DFT-r2SCAN predicts that GaAlB2N4 (space group #160) (+1% biaxial (0001) strain at constant perpendicular cell length) has a strain energy of 2.812 meV atom⁻¹ and an average in-plane stress (tensile positive) of 5.812 GPa.
DFT-r2SCAN gives Fr2AsOF5 (space group #107) a heat of formation of -2.52 eV atom⁻¹.
DFT-PBEsol predicts that Si3C (space group #160) (under 5 GPa pressure) has a volume per atom of 13.6 Å^3/atom.
DFT-r2SCAN gives Sr2Zn4InGaGe2 (space group #38) a heat of formation of -0.42 eV atom⁻¹.
DFT-PBEsol gives Ba2Ag5YSe5S (space group #8) a VRH shear modulus G of 21.40 GPa, an E_VRH of 56.92 GPa, a Hill-averaged Poisson ratio of 0.330, a longitudinal acoustic velocity (polycrystalline average) of 3.595 km s⁻¹ and a polycrystalline transverse sound velocity of 1.811 km s⁻¹.
DFT-HSE06 predicts that SrAg2Se2 (space group #139) has an a of 4.092 Å, a unit cell dimension c of 14.18 Å, a mass density of 6.454 g/cm3 and a mean NN distance of 2.893 Å.
DFT-HSE06 predicts that AgTeF6 (space group #225) has a volume per atom of 20.8 Å^3/atom.
DFT-r2SCAN predicts that Ca2AlTaO6 (space group #148) (remark: doubtful) has a hole effective mass mh* harmonically averaged over directions of 2.854 m₀.
PET-MAD-S 1.6+D3(BJ) (machine-learned potential) predicts that diphosphorus trisulfide (space group #31) has a lowest zone-center optical phonon frequency (negative if imaginary) of 50.05 cm-1.
DFT-r2SCAN predicts that YLuSbTe (space group C2/m) has an avg. distance from Y to its 6 NNs of 3.090 Å and an avg. distance from Lu to its 6 NNs of 3.039 Å.
SevenNet-0 (machine-learned potential) predicts that ScAgS2 (space group #156) has a single-crystal elastic constant C44 of 11.19 GPa, a Hill-averaged Poisson ratio of 0.378, a longitudinal acoustic velocity (polycrystalline average) of 4.436 km s⁻¹, a polycrystalline transverse sound velocity of 1.963 km s⁻¹ and a ΘD (elastic) of 238.7 K.
SevenNet-l3i5+D3(BJ) (machine-learned potential) gives PNO2F6 (space group C2/m) (at 1 GPa) a lowest zone-center optical phonon frequency (negative if imaginary) of 22.38 cm-1.
DFT-r2SCAN predicts that LaCuSe2 (space group #12) has a ΘD (elastic) of 216.1 K.
DFT-HSE06 predicts that TiTa2Mo (space group #216) (remark: without LO-TO splitting) has a highest-frequency Γ mode without LO–TO splitting of 217 cm-1.
DFT-PBEsol predicts that PtAgCu2 (space group #225) has a N(E) within ~0.2 eV of EF of 0.294 states/eV per atom, a Fermi velocity averaged over the Fermi surface of 8.100 10⁵ m/s, a single-crystal elastic constant C11 of 171.3 GPa, a single-crystal elastic constant C12 of 182.6 GPa and a single-crystal elastic constant C44 of 104.5 GPa.
DFT-r2SCAN gives LaZrCo2Sn2 (space group P-3m1) (on the lattice of LaZrCo2Ge2) a lowest zone-center optical phonon frequency (negative if imaginary) of 138.0 cm-1.